Simulation summary

ωB97M-V/SMD//B3LYP-D4 predicts that the first transition state in the aqueous oxidation of the Ge-Si bond of Ge(OSiH3)2(SiH3)-SiH3 (a cluster model of SiGe under its native oxide) by H2O2 (3 further explicit waters, etchant at 1 mol/L, multistep oxidation; at this point: Si-O forms, Ge-Si breaks and H transfer) has a Ge-Si Wiberg bond order (bond to the leaving group) of 0.61, an intrinsic atomic orbital charge on the central Ge of 0.67 e and an intrinsic atomic orbital charge on the leaving Si of 0.71 e.
ωB97M-V/SMD//B3LYP-D4 gives the first intermediate in the aqueous oxidation of the Ge-Si bond of Ge(SiH3)2F-SiH3 (a cluster model of SiGe) by HO2⁻ (3 further explicit waters, etchant at 1 mol/L, multistep oxidation; at this point: with the bond whole) a Ge-Si Wiberg bond order (bond to the leaving group) of 0.51, an intrinsic atomic orbital charge on the central Ge of 0.19 e and an intrinsic atomic orbital charge on the leaving Si of 0.80 e.
ωB97M-V/SMD//B3LYP-D4 gives the first transition state in the aqueous oxidation of the Ge-Si bond of GeH2(SiH3)-SiH3 (a cluster model of SiGe) by HO2⁻ (no further explicit waters, etchant at 1 mol/L, multistep oxidation; at this point: Si-O forms) a Ge-Si Wiberg bond order (bond to the leaving group) of 1, an intrinsic atomic orbital charge on the central Ge of 0.06 e and an intrinsic atomic orbital charge on the leaving Si of 0.45 e.
ωB97M-V/SMD//B3LYP-D4 gives water-solvated GeH(SiH3)2-SiH3 (pre-attack state, target bond denoted by the dash) a Ge-Si Wiberg bond order (bond to the leaving group) of 0.99, an intrinsic atomic orbital charge on the central Ge of -0.13 e, an intrinsic atomic orbital charge on the leaving Si of 0.45 e, a HOMO energy of -9.609 eV and a LUMO energy (may be a diffuse state) of 1.008 eV.
ωB97M-V/SMD//B3LYP-D4 predicts that the transition state in the aqueous oxidation of the Ge-Si bond of GeH2(SiH3)-SiH3 (a cluster model of SiGe) by H2O2 with HF (3 further explicit waters, etchant at 1 mol/L, its parts already together, one-step oxidation; at this point: Ge-O forms, Si-O forms, Ge-Si breaks, O-O breaks and 4 H transfers) has a Ge-Si Wiberg bond order (bond to the leaving group) of 0.79, an intrinsic atomic orbital charge on the central Ge of 0.01 e, an intrinsic atomic orbital charge on the leaving Si of 0.62 e and a Ge-O Wiberg bond order (forming bond) of 0.12.
ωB97M-V/SMD//B3LYP-D4 predicts that the transition state in the aqueous cleavage of the Ge-Si bond of Ge(SiH3)2F-SiH3 (a cluster model of SiGe) by HF2⁻ (3 further explicit waters, etchant at 1 mol/L, direct path with no adduct; at this point: Ge-F forms, Si-F forms, Ge-Si breaks and H transfer) has a Ge-Si Wiberg bond order (bond to the leaving group) of 0.21, an intrinsic atomic orbital charge on the central Ge of 0.82 e, an intrinsic atomic orbital charge on the leaving Si of -0.02 e and a Ge-F Wiberg bond order (forming bond) of 0.46.
ωB97M-V/SMD//B3LYP-D4 gives the first intermediate in the aqueous cleavage of the Ge-Si bond of Ge(OH)3-SiH3 (a cluster model of SiGe) by HF2⁻ (3 further explicit waters, etchant at 1 mol/L, associative path; at this point: adduct) a Ge-Si Wiberg bond order (bond to the leaving group) of 0.91, an intrinsic atomic orbital charge on the central Ge of 1.33 e, an intrinsic atomic orbital charge on the leaving Si of 0.42 e and a Ge-F Wiberg bond order (new bond) of 0.39.
ωB97M-V/SMD//B3LYP-D4 gives the intermediate in the aqueous cleavage of the Ge-Si bond of Ge(SiH3)F2-SiH3 (a cluster model of SiGe) by OH⁻ (3 further explicit waters, etchant at 1 mol/L, associative path; at this point: adduct) a Ge-Si Wiberg bond order (bond to the leaving group) of 0.93, an intrinsic atomic orbital charge on the central Ge of 0.92 e, an intrinsic atomic orbital charge on the leaving Si of 0.40 e and a Ge-O Wiberg bond order (new bond) of 0.69.
ωB97M-V/SMD//B3LYP-D4 predicts that the first intermediate in the aqueous oxidation of the Ge-Si bond of Ge(OSiH3)2(SiH3)-SiH3 (a cluster model of SiGe under its native oxide) by HO2⁻ (3 further explicit waters, etchant at 1 mol/L, multistep oxidation; at this point: with the bond whole) has a Ge-Si Wiberg bond order (bond to the leaving group) of 0.47, an intrinsic atomic orbital charge on the central Ge of 0.59 e and an intrinsic atomic orbital charge on the leaving Si of 0.80 e.
ωB97M-V/SMD//B3LYP-D4 gives the transition state in the aqueous oxidation of the Ge-Si bond of GeH2(SiH3)-SiH3 (a cluster model of SiGe) by peracetic acid (3 further explicit waters, etchant at 1 mol/L, one-step oxidation; at this point: Ge-O forms, Si-O forms, Ge-Si breaks, O-O breaks and 2 H transfers) a Ge-Si Wiberg bond order (bond to the leaving group) of 0.74, an intrinsic atomic orbital charge on the central Ge of 0.01 e, an intrinsic atomic orbital charge on the leaving Si of 0.66 e and a Ge-O Wiberg bond order (forming bond) of 0.14.
ωB97M-V/SMD//B3LYP-D4 gives the transition state in the aqueous cleavage of the Ge-Si bond of GeH3-SiH3 (a cluster model of SiGe) by HF2⁻ (3 further explicit waters, etchant at 1 mol/L, direct path with no adduct; at this point: Ge-F forms, Ge-Si breaks and H transfer) a Ge-Si Wiberg bond order (bond to the leaving group) of 0.26, an intrinsic atomic orbital charge on the central Ge of 0.76 e, an intrinsic atomic orbital charge on the leaving Si of -0.06 e and a Ge-F Wiberg bond order (forming bond) of 0.47.
ωB97M-V/SMD//B3LYP-D4 gives the first-formed intermediate in the aqueous reaction of HF2⁻ with the SiGe model cluster Ge(SiH3)F2-SiH3 that breaks the germanium–silicon bond (3 further explicit waters, etchant at 1 mol/L, associative path; at this point: adduct) a Ge-Si Wiberg bond order (bond to the leaving group) of 0.94, an intrinsic atomic orbital charge on the central Ge of 0.93 e, an intrinsic atomic orbital charge on the leaving Si of 0.41 e and a Ge-O Wiberg bond order (new bond) of 0.69.